{"compound": "wurtzite ZnO", "space_group": "P63mc", "system": "H on O's site, with the pure elements as reservoirs", "method": "r2SCAN with HSE06 band edges", "remark": "not checked against measurements", "ΔHf (EF = E_VBM + Eg/2) [eV]": 2.96, "most stable charge state with the Fermi level at midgap [e]": 1}
{"compound": "(32-51) twin boundary in WC-type MoP", "method": "DFT-r2SCAN", "remark": "not checked against measurements", "reversible work of separation into plain, relaxed crystal faces [J m⁻²]": 3.17, "bulk cleavage energy on the grain boundary planes [J m⁻²]": 5.06}
{"compound": "acetic acid adsorbed on Si(100)-(2×1), with one H on each dimer atom", "system": "molecular adsorption, coverage 0.85 nm⁻²", "method": "RPA@PBEsol//r2SCAN+rVV10", "remark": "not checked against measurements; at best metastable, as a reacted form is lower in r2SCAN+rVV10", "ΔE_ads (negative means binding) [eV]": -0.28}
{"compound": "the reaction CH3C(CH2)C(CH3)CH3* → dmbd* + H* on Ru(0001)", "system": "dmbd: 2,3-dimethylbutadiene", "method": "rev-vdW-DF2", "remark": "this method missed its lab check", "activation energy from the adsorbed reactant [eV]": 0.24}
{"compound": "AlN(0001), with three F for every four top Al atoms", "system": "reaction Al* + F* + HCl(g) → AlCl* + HF(g) at a top Al atom (originally bonded to 3 N and 3 F), lateral cell area of 1.33 nm²", "method": "rev-vdW-DF2//r2SCAN+rVV10", "remark": "not checked against measurements; the polar slab has an unscreened field", "reaction energy of ligand uptake [eV]": -0.02}
{"compound": "gas-phase reaction MoO2Cl2 → MoOCl2 + O", "method": "CCSD(T)//PBE0-D3(BJ)", "remark": "not checked against measurements", "BDE at 298 K [kJ/mol]": 589.6}
{"compound": "aqueous cleavage of the Si-N bond of SiF2-NH in the ring SiF2NH(SiH2NH)2 (a cluster model of silicon nitride) by HF with H3O⁺", "system": "3 more waters included explicitly, 1 mol dm⁻³ etchant with its components already associated, proceeds associatively", "method": "LC-ωPBE-D3(BJ)/SMD//B3LYP-D4", "remark": "this method missed its lab check; rough, as its top isn't a saddle; ωB97M-V's Si-N barriers are far below those from measured etch rates", "largest free energy barrier at 25 °C measured from the reactants or any preceding minimum [kJ/mol]": 28.0, "log10 k (Eyring, per bond, k in s⁻¹, 25 °C, 1 M preassociated etchant)": 7.9}
{"compound": "wz-AlN:Ca,Hf with 4.17% Ca and 4.17% Hf as percentages of all cation sites", "system": "fully relaxed, single Al44Ca2Hf2N48 SQS", "method": "DFT-HSE06", "remark": "the same calculation in r2SCAN+rVV10 missed its lab check", "high-frequency dielectric constant perpendicular to the c axis": 4.29, "ion-clamped dielectric constant parallel to c": 4.49}
{"compound": "pair of neutral Be and Ag atoms in vacuum", "system": "lowest electronic state found, relative to the separated-atom limit", "method": "scalar-relativistic ωB97M-V", "remark": "not checked against measurements", "E_int at R = 1.5 Å [eV]": 2.929, "E_int at R = 1.6 Å [eV]": 1.499, "E_int at R = 1.8 Å [eV]": -0.103, "E_int at R = 2 Å [eV]": -0.758}
{"compound": "cubic diamond (C)", "system": "complex of hydrogen at an interstitial site and substitutional nitrogen, charge +1, spin 1/2, about C3v symmetry, nucleus: C with 1 H at 1.20 Å and 3 C at 1.48 Å, with the most spin", "method": "r2SCAN on HSE06 geometries", "remark": "in a test radical the isotropic part was over 25% off the all-electron value", "isotropic ¹³C hyperfine coupling constant [MHz]": 115, "¹³C anisotropic hyperfine parameter b (A∥ = a + 2b) [MHz]": 66.3}
{"compound": "cristobalite-like GeSe2", "space_group": "I-42d, #122", "system": "nitrogen dopant on a selenium site", "method": "r2SCAN+rVV10 with HSE06 band edges + a polaron self-interaction correction", "remark": "this method missed its lab check", "(1-/0) acceptor level above the valence band [eV]": 0.55, "(1-/0) acceptor level below the conduction band [eV]": 1.82}
{"compound": "TiN", "space_group": "Fm-3m", "system": "O trapped at a vacancy of Ti, O next to 3 Ti and 4 N, including the vacancy's formation, O taken from O2 gas, removed Ti referred to the pure element", "method": "DFT-r2SCAN", "remark": "not checked against measurements", "dissolution energy neglecting zero-point vibrations [eV]": 4.24, "zero-point-corrected energy of solution ΔE_sol [eV]": 4.30}
{"compound": "a-InGaZnO (In:Ga:Zn = 2:3:1)", "system": "O atom (bonded to 1 In and 2 Ga; 3.29 Å from the defect) at interstitial H (charge -1; as H on metal; nearest metals Zn at 1.6 Å, Ga at 1.9 Å, Zn at 2.3 Å, Ga at 2.8 Å and Ga at 3.0 Å)", "method": "LAK on r2SCAN geometries", "remark": "such values missed their lab check; a learned potential made the glass; usually not the lowest form at this charge", "C_Q(¹⁷O) [MHz]": 3.75}
{"compound": "the gas-phase dissociative electron attachment e⁻ + NiOCl → NiO + Cl⁻", "method": "CCSD(T)//ωB97X-D3(BJ)", "remark": "not checked against measurements; some of this molecule's thresholds have a large triples correction", "thermochemical onset at 0 K [eV]": 0.02}
{"compound": "gas-phase silyl group transfer between Sn(CH3)4 and SiH4 producing Sn(SiH3)(CH3)3 and CH4", "method": "ωB97M-V//ωB97X-D3(BJ)", "remark": "not checked against measurements", "ΔH‡ (298 K, singlet path, vs. separated reactants) [kJ/mol]": 274.8}
{"compound": "the first transition state in the aqueous cleavage of the Si-N bond of Si(NH2)3-N(SiH3)2 (a cluster model of silicon nitride) by H2PO4⁻", "system": "3 further explicit waters, etchant at 1 mol/L, associative path; at this point: Si-O forms", "method": "B3LYP-D4/C-PCM", "Si–N(leaving group) distance [Å]": 1.734, "imaginary frequency magnitude [cm-1]": 92, "bond-forming Si–O distance [Å]": 2.251, "angle between the forming bond and the leaving-group bond [deg]": 80}
{"compound": "ordered Hf0.5Zr0.5O2", "space_group": "P-1, #2", "system": "tantalum dopant on a hafnium site, ordered phase of the alloy", "method": "r2SCAN with HSE06 band edges", "remark": "this method missed its lab check on levels", "ZPL (h⁺ capture at q = 0) [eV]": 4.50, "reorganization energy for hole capture by the q = 0 defect [eV]": 0.74, "mean phonon energy Eph for capture of a hole by the 0 charge state [meV]": 79, "lower limit on the Huang–Rhys factor for hole capture by a center of charge 0": 9.3, "classical hole capture barrier (q = 0) [eV]": 4.78, "photoluminescence linewidth at 300 K for recombination of a valence-band hole with the defect in charge state 0 [eV]": 0.60}
{"compound": "amorphous In-Ga-Zn oxide (In:Ga:Zn = 1:1:2)", "system": "O atom (bonded to 1 In and 3 Zn at 1.96 to 2.22 Å), defect-free, quenched sample 1", "method": "r2SCAN with semicore states", "remark": "such values missed their lab check; a learned potential made the glass", "C_Q(¹⁷O) [MHz]": -2.24}
{"compound": "pristine a-HfO2 after substitution of S for 0.8 O/nm²", "system": "lateral cell area of 1.20 nm²", "method": "rev-vdW-DF2//r2SCAN+rVV10", "remark": "one patch of a glass that a learned potential made", "vacuum level shift relative to the unmodified surface, referenced to the electrostatic potential deep in the slab [eV]": 0.05}
{"compound": "pair of neutral F and Se atoms in vacuum", "system": "energies in the center-of-mass system, classical scattering by the repulsive branch of the lowest state identified", "method": "scalar-relativistic Hartree-Fock", "remark": "not checked against measurements", "momentum-transport cross section for collisions at 100 eV [Å²]": 2.60, "momentum-transport cross section for collisions at 300 eV [Å²]": 1.60, "momentum-transport cross section for collisions at 1000 eV [Å²]": 0.756, "momentum-transport cross section for collisions at 3000 eV [Å²]": 0.340}
{"compound": "Ir(CH2CHCH2)2* → Ir(CH2CHCH2)(CH2CCH2)* + H* on Ir(111)", "method": "harmonic transition-state theory on optB88-vdW//rev-vdW-DF2", "remark": "the same calculation in rev-vdW-DF2 missed its lab check on barriers; the barrier may be far too high, as the path may not begin at the reactant's lowest pose", "log10 of the forward rate constant in s⁻¹ at 200 °C": 8.0, "log10 of the forward rate constant in s⁻¹ at 300 °C": 8.9, "log10 of the forward rate constant in s⁻¹ at 400 °C": 9.6, "300 °C reverse rate constant per site at unit coverages, log10(k/s⁻¹)": 6.0}
{"compound": "reaction CHCC* → CH* + C2* on Mo/Si-terminated tetragonal MoSi2(110)", "method": "harmonic transition-state theory on r2SCAN+rVV10//rev-vdW-DF2", "remark": "the same calculation in rev-vdW-DF2 missed its lab check on barriers; the saddle has no imaginary mode on a rigid slab; a much lower path may exist", "log10 of the forward rate constant in s⁻¹ at 200 °C": -1.2, "log10 of the forward rate constant in s⁻¹ at 300 °C": 1.2, "log10 of the forward rate constant in s⁻¹ at 400 °C": 2.8, "300 °C reverse rate constant per site at unit coverages, log10(k/s⁻¹)": -8.3}
{"compound": "CH3CH(CH2)OH* → CH3C(CH2)OH* + H* on Cu(111)", "method": "optB88-vdW//rev-vdW-DF2", "remark": "not checked against measurements", "reaction energy relative to isolated adsorbed species, without coadsorbate interactions [eV]": -0.05}
{"compound": "a-SiO2 terminated by OH at an areal density of 4.1 nm⁻²", "system": "band of the rock of CH3 bonded to C (mixed with the C-C stretch of CH2 bonded to C and Si; the lower in wavenumber of 2 such; one mode per cell) at the reacting site after the step O-H* + Si(nPr)Cl3 → O-Si(nPr)Cl2* + HCl, lateral cell size 1.5 nm²", "method": "r2SCAN+rVV10", "remark": "one small patch, and a learned potential made the glass; the product may have lower forms", "contribution of the assigned motion to the band [%]": 20}
{"compound": "a-In-Ga-O (cation ratio In:Ga = 1:1)", "system": "O atom (neighbours Ga at 2.00 Å (which has 4 O), Ga at 2.12 Å (5 O), In at 2.21 Å (5 O), In at 2.32 Å (6 O); 2.07 Å from the defect) at an O vacancy (charge +1; the missing O was bonded to 3 In and 1 Ga; nearest metals Ga at 2.1 Å, In at 2.1 Å, In at 2.3 Å, In at 2.5 Å and Ga at 3.3 Å)", "method": "HSE06 on r2SCAN geometries", "remark": "not checked against measurements; a learned potential made the glass; this form is never the stable one in HSE06", "¹⁷O isotropic hfcc [MHz]": -70.8, "¹⁷O hyperfine principal value (smallest in magnitude) [MHz]": -61.8, "¹⁷O HFC tensor principal value of intermediate magnitude [MHz]": -62.5, "largest-magnitude principal value of the ¹⁷O hyperfine tensor [MHz]": -88.1}
{"compound": "gas-phase ion-pair formation e⁻ + TaCpCl4 → TaCl4⁺ + Cp⁻ + e⁻", "method": "ωB97M-V//ωB97X-D3(BJ)", "remark": "not checked against measurements", "thermochemical onset at 0 K [eV]": 8.35}
{"compound": "MoH2(cyclo[CCHCHCHCH])Cp adsorbed on Mo(111)", "method": "r2SCAN+rVV10//rev-vdW-DF2", "remark": "the same calculation in rev-vdW-DF2 missed its lab check", "formation energy relative to Mo(s), CH4(g) and H2(g) [eV]": 7.69}
{"compound": "wurtzite GaN", "space_group": "P63mc", "system": "P on N's site, charge 0, atom: Ga with 3 N at 1.94 Å and 1 P at 2.20 Å, 2.2 Å from the defect", "method": "PBEsol ΔSCF on r2SCAN geometries", "remark": "such values missed their lab check, which had only other elements", "Ga 2p core-level shift relative to the perfect crystal [eV]": -0.13}
{"compound": "hydroxylated monoclinic ZrO2(-111), with 4.5 bridging OH per nm²", "system": "reaction [C4H8O]H* + Hf(NMe2)4 → [C4H8O]Hf(NMe2)3* + HNMe2 (Hf(NMe2)4 = tetrakis(dimethylamido)hafnium) at a full inhibitor layer of butanal (bound by butanal + H* → C4H9O*; 3.0 per nm²), less one molecule per cell,, 1.33 nm² cell", "method": "r2SCAN+rVV10", "remark": "an unconfirmed saddle", "Bader atomic charge of the H atom taking part in the reaction, at the transition state [e]": 0.57, "Bader atomic charge of the O atom taking part in the reaction, at the transition state [e]": -1.21, "Bader atomic charge of the Hf atom taking part in the reaction, at the transition state [e]": 2.45, "Bader atomic charge of the N atom taking part in the reaction, at the transition state [e]": -1.25}
{"compound": "one Ga adatom on free-standing monolayer 1H-MoS2 with a 21.8° pentagon-heptagon tilt boundary containing Mo-Mo bonds", "method": "r2SCAN+rVV10", "remark": "not checked against measurements; assumes that the spin changes freely; leaving the opening costs more", "energy barrier for passing through the monolayer from the landing site [eV]": 0.40}
{"compound": "amorphous Al2O3 with 7.2 F per nm²", "system": "reaction aniline → NHPh* + H* (by N-H scission), 1.11 nm² cell", "method": "rev-vdW-DF2//r2SCAN+rVV10", "remark": "not checked against measurements; one patch of a glass that a learned potential made; the slab has a lower form", "reaction energy from the separated reactants to the adsorbed products [eV]": -0.31}
{"compound": "CH3C_ad → CH3_ad + Cad step on the Ru/Si-terminated RuSi(110) slab (CsCl-type lattice)", "method": "RPBE//rev-vdW-DF2", "remark": "not checked against measurements", "reaction energy relative to isolated adsorbed species, without coadsorbate interactions [eV]": 1.08}